- YBiO4 in P2/c: DFT-HSE06 calculated direct band gap 2.22 eV, calculated band gap with SOC 2.20 eV, calculated minimum direct band gap with spin-orbit coupling 2.26 eV
- tetragonal SrTeO4 in I41/a: DFT-HSE06 calculated direct band gap 4.34 eV, calculated band gap with SOC 4.34 eV, calculated minimum direct band gap with spin-orbit coupling 4.34 eV